crystal	method	remark	formation energy for charge state q = 0, with μ_Al from face-centered cubic Al [eV]
Al_ads on the S surface of free-standing monolayer 2H-MoSSe (Janus)	HSE06	depends on the cell's size; not checked against measurements	1.86